DFT results

a hydrogen-like model (on r2SCAN+rVV10's band mass) run on rhombohedral GeAs₂Te₄ [R3̄m, #166], antisite germanium on the arsenic sublattice (remark: a hydrogen-like estimate) finished: acceptor charge transition level (CTL) of the defect above E_V in DD-RSH-CAM = 0.00 eV, DD-RSH-CAM energy separation between the deepest defect level and the nearer of the VBM and CBM = 0.00 eV
r2SCAN run on rhombohedral Hf₃Ru₄In [R3̄m, #166] finished: modulus of elasticity in shear = 97 GPa, Young's modulus = 252 GPa